DFT results

ZnNiSb2O5 [P-1]
functional: r²SCAN+U+rVV10
enthalpy of formation: -1.4 eV per atom

InSbO4 [Pbcn], no spin
functional: r2SCAN
enthalpy of formation: -1.7 eV per atom

SrMn(CO3)2 [P-31c]
functional: r²SCAN+U
enthalpy of formation: -2.2 eV per atom

Cd₂SeI₂ [I-4m2, #119]
functional: r²SCAN+D4
enthalpy of formation: -0.7 eV per atom

La2Fe4SnGe3 [Amm2]
functional: PBEsol
enthalpy of formation: -0.4 eV per atom

LaAuRuO4 [P21/m]
functional: r2SCAN
enthalpy of formation: -1.7 eV per atom

YNiSi [P-6m2]
functional: r2SCAN
enthalpy of formation: -0.8 eV per atom

Cs₄AgSb₂Cl₁₂ [P4/mmm, #123]
functional: HSEsol
enthalpy of formation: -1.4 eV per atom